DFT results

OH(ads) on CH₃C-precovered Rh(111) with a CH₃C areal density of 6.0 × 10^14 cm⁻², 1.01 nm² surface supercell / rev-vdW-DF2 / d_min(O–Rh), adsorbate O to surface Rh 2.12 angstrom / O-H bond length of the adsorbed species 0.98 angstrom